Computed values

With r²SCAN, we obtain for selenium at the germanium position in zinc-blende Ge<sub>0.5</sub>Si<sub>0.5</sub> (ordered model, charge +1, 1 unpaired electron) a displacement of Se from the lattice site of 0.00 Å. With r²SCAN, we obtain for substitutional selenium in diamond-cubic germanium (charge +1, 1 unpaired electron) a displacement of Se from the lattice site of 0.01 Å.